Calculated properties

1. LaPdSn [F-43m]: r2SCAN+rVV10 formation energy -0.87 eV/atom
2. monoclinic La8Mn4O17 [C2, no. 5]: PBE+U magnetic moment per atom 0.62 μ_B/atom
3. rhombohedral ClMg2P [R3m, no. 160]: PBEsol+D3(BJ) V/N 23.6 Å^3/atom
4. VPbS2 [P63/mmc], -3% biaxial strain in the (11-20) plane: r²SCAN unit cell dimension a 3.217 angstrom, lattice parameter c 16.84 angstrom, ρ_calc 6.933 g/cm³, ⟨dNN⟩ 2.444 angstrom, min. Pb–1NN distance 2.810 angstrom, first-shell Pb bond distance (max.) 3.330 angstrom